Calculated properties

Task: estimate the r2SCAN result for CoS₂ (Pa-3, no. 205).
Answer: elastic constant (C11) 185 GPa, elastic constant (C12) 82.1 GPa and elastic constant (C44) 77.7 GPa

Task: estimate the r2SCAN result for ScRhSi (Pnma, no. 62).
Answer: elastic constant (C44) 100 GPa, elastic constant (C55) 85.2 GPa and elastic constant (C66) 96.6 GPa

Q: What does r2SCAN give for Hf₄NbN₄ (I4/m, no. 87)?
A: The elastic constant (C16) is 9.6 GPa.

Task: estimate the r2SCAN result for Sr2SmCu2GaO7 (Ima2).
Answer: elastic constant (C44) 67.5 GPa, elastic constant (C55) 51.7 GPa and elastic constant (C66) 56.1 GPa

Task: estimate the r2SCAN result for NiTi6N4 (Cmcm).
Answer: elastic constant (C11) 419 GPa, elastic constant (C12) 176 GPa, elastic constant (C13) 125 GPa, elastic constant (C22) 407 GPa, elastic constant (C23) 140 GPa and elastic constant (C33) 427 GPa

Task: estimate the r2SCAN+rVV10 result for C₁₀H₈CuN₂O₆PV (P-1, no. 2).
Answer: elastic constant (C24) 3.2 GPa, elastic constant (C25) -4.6 GPa, elastic constant (C26) -5.3 GPa, elastic constant (C34) 3.3 GPa, elastic constant (C35) 8.6 GPa and elastic constant (C36) 0.2 GPa

Q: What does r2SCAN give for SrGa₂O₄ (P2₁/c, no. 14)?
A: The elastic constant (C46) is -2.0 GPa.

Task: estimate the r2SCAN+rVV10 result for Sc₂HfTe₄ (C2/m, no. 12).
Answer: elastic constant (C46) 4.3 GPa

Task: estimate the r2SCAN+rVV10 result for rock-salt SrTe (Fm-3m).
Answer: elastic constant (C11) 89.0 GPa, elastic constant (C12) 10.6 GPa and elastic constant (C44) 16.3 GPa

Q: What does r2SCAN give for SrCu(SeO₃)₂ (C2/c, no. 15)?
A: The elastic constant (C46) is -11.7 GPa.

Task: estimate the r2SCAN+rVV10 result for AgGaIBr3 (P1).
Answer: elastic constant (C45) 0.5 GPa, elastic constant (C46) 1.0 GPa and elastic constant (C56) 0.5 GPa

Task: estimate the r2SCAN+U result for CaMn₂(P₂O₇)₂ (P1, no. 1).
Answer: elastic constant (C44) 20.8 GPa, elastic constant (C55) 27.5 GPa, elastic constant (C66) 35.5 GPa, elastic constant (C14) -1.5 GPa, elastic constant (C15) -16.4 GPa and elastic constant (C16) -11.2 GPa

Q: What does r2SCAN give for Sc₂Ni₂Ge₃ (Cmcm, no. 63)?
A: The elastic constant (C11) is 224 GPa, the elastic constant (C12) is 60.5 GPa, the elastic constant (C13) is 78.9 GPa, the elastic constant (C22) is 238 GPa, the elastic constant (C23) is 76.9 GPa and the elastic constant (C33) is 237 GPa.

Q: What does r2SCAN give for MgNiRuGa (Pmmm, no. 47)?
A: The elastic constant (C44) is 77.9 GPa, the elastic constant (C55) is 93.3 GPa and the elastic constant (C66) is 127 GPa.

Q: What does r2SCAN+U give for Cr₂Ti₃Nb(PO₄)₆ (P1, no. 1)?
A: The elastic constant (C45) is 5.2 GPa, the elastic constant (C46) is 3.5 GPa and the elastic constant (C56) is -3.9 GPa.

Task: estimate the r2SCAN result for BaCa₆ (C2/m, no. 12).
Answer: elastic constant (C11) 21.0 GPa, elastic constant (C12) 12.5 GPa, elastic constant (C13) 12.1 GPa, elastic constant (C22) 31.8 GPa, elastic constant (C23) 0.6 GPa and elastic constant (C33) 31.4 GPa

Q: What does r2SCAN give for Sc₃CSe₂ (C2/m, no. 12)?
A: The elastic constant (C46) is 12.5 GPa.

Task: estimate the r2SCAN result for Ti₄CoNiAs₂ (Pm, no. 6).
Answer: elastic constant (C44) 109 GPa, elastic constant (C55) 75.7 GPa, elastic constant (C66) 103 GPa, elastic constant (C15) -17.5 GPa, elastic constant (C25) 6.5 GPa and elastic constant (C35) -17.7 GPa

Q: What does r2SCAN give for Ti5AuGa4 (P4/mmm)?
A: The elastic constant (C11) is 215 GPa, the elastic constant (C12) is 72.2 GPa, the elastic constant (C13) is 98.7 GPa, the elastic constant (C33) is 199 GPa, the elastic constant (C44) is 110 GPa and the elastic constant (C66) is 54.7 GPa.

Q: What does r2SCAN give for Zr2MoZn (P4/mmm)?
A: The elastic constant (C11) is 203 GPa, the elastic constant (C12) is 107 GPa, the elastic constant (C13) is 86.3 GPa, the elastic constant (C33) is 156 GPa, the elastic constant (C44) is 18.9 GPa and the elastic constant (C66) is 53.2 GPa.

Q: What does r2SCAN+rVV10 give for FePdTe₄ (P2/m, no. 10)?
A: The elastic constant (C44) is 34.2 GPa, the elastic constant (C55) is 19.5 GPa, the elastic constant (C66) is 15.3 GPa, the elastic constant (C15) is 0.5 GPa, the elastic constant (C25) is -10.7 GPa and the elastic constant (C35) is 10.1 GPa.

Q: What does r2SCAN give for Ga₃Al₈ (C2/m, no. 12)?
A: The elastic constant (C11) is 112 GPa, the elastic constant (C12) is 65.0 GPa, the elastic constant (C13) is 62.4 GPa, the elastic constant (C22) is 122 GPa, the elastic constant (C23) is 68.3 GPa and the elastic constant (C33) is 118 GPa.

Q: What does r2SCAN give for MnSb (Pmma, no. 51)?
A: The elastic constant (C11) is 116 GPa, the elastic constant (C12) is 18.0 GPa, the elastic constant (C13) is 21.4 GPa, the elastic constant (C22) is 80.6 GPa, the elastic constant (C23) is 33.5 GPa and the elastic constant (C33) is 60.2 GPa.

Q: What does r2SCAN give for CaB4O7 (Pmn21)?
A: The elastic constant (C11) is 286 GPa, the elastic constant (C12) is 59.8 GPa, the elastic constant (C13) is 44.5 GPa, the elastic constant (C22) is 340 GPa, the elastic constant (C23) is 43.3 GPa and the elastic constant (C33) is 384 GPa.